First-principles data

| compound | system | functional | remark | reaction energy (final less initial state) [eV] |
|---|---|---|---|---|
| a Si dangling bond (backed by three Si) near the interface of SiO2 on Si(001) (model 3) | 0.8 Å into the Si from interface 2, total charge 0, reaction: Si• + H2O → Si-OH + H | HISS | one path at one site in one model; the bonds that change differ from those named; the released atom ends up bonded, not free; the reactants have a lower arrangement; the products have a lower arrangement; not checked against measurements | -0.03 |
| Si DB backed by three Si atoms near the Si(001)/HfO2 interface | 0.7 Å into the Si from interface 2, the lower (001) face of Si against HfO2, total charge 0, reaction: Si• + H2S → Si-SH + H | RPBE | one path at one site in one model; the released atom ends up bonded, not free; the reactants have a lower arrangement; not checked against measurements | -0.84 |